First-principles data

Within r2SCAN+rVV10, Ir(110) on top of RuSi(110) is found to have a closest atomic contact across the interface of 2.42 Å and an interfacial dipole of -0.18 eV.
Within r²SCAN, Ta5Si3 on Si(001), with segregated Hf is found to have a specific interfacial energy of 1.22 J m⁻².